First-principles data

crystal & symmetry & theory & remark & formation energy [eV per atom] \\
\hline
Pb2MgNSb & P4/mmm & HSE06 hybrid DFT & doubtful: it includes the strain energy of another functional's geometry & 0.10 \\
Na$_{2}$AsGeH & P2$_{1}$/m & r2SCAN+rVV10 & - & -0.34 \\